hybrid DFT (HSE06) gives a (110)-oriented surface of B20 AlPd (3.4 Å thick film) a calculated band gap of 0.00 eV.
MS-PBEl gives the Hf-Cu compound Hf3Cu (No. 123) a calculated band gap of 0.00 eV.
hybrid DFT (HSE06) predicts that a (100)-oriented surface of hafnium titanium silicide HfTi2Si2 (No. 127) (3.4 Å thick film) has a calculated band gap of 0.00 eV.
DFT (r2SCAN) predicts that a (100)-oriented surface of Au-Cu compound AuCu (No. 141) (11.3 Å thick film) has a calculated band gap of 0.00 eV.
DFT-LDA predicts that a (100)-oriented surface of Ca-Pt-Ga compound CaPt2Ga2 (No. 139) (8.2 Å thick film) has a calculated band gap of 0.00 eV.
PBEsol+DMFT predicts that the copper oxide CuO (No. 129) has a calculated band gap of 1.76 eV.
HISS gives a (100)-oriented surface of vanadium oxide VO (No. 129) (7.0 Å thick film) a calculated band gap of 0.00 eV.
PBEsol+DMFT gives the (100) surface of Ni7Al (I4/mmm) (3.5 Å film) a calculated band gap of 0.00 eV.
PBEsol+D3(BJ) gives BaSbSe2F (No. 14) a calculated band gap of 1.15 eV.
DFT (PBEsol) gives the lithium silver zirconium selenide LiAg3ZrSe4 (No. 215) a calculated band gap of 1.22 eV.
DFT (r2SCAN) predicts that Pd2Au4In3 (C2/c) has a calculated band gap of 0.00 eV.
PBEsol+DMFT gives Pd7NiPtFeMn2 (No. 8) a calculated band gap of 0.00 eV.